Experimentally, undoped GaN (2H, P63mc) has a band gap of 3.39 eV (direct). According to PBEsol, oxygen on the nitrogen site (ON) in wurtzite GaN [P63mc, #186] (4.17% O doping, +2% biaxial strain in the (0001) plane) has a calculated widest gap near the Fermi level of 1.507 eV and a calculated gap between filled and empty levels of 0.000 eV.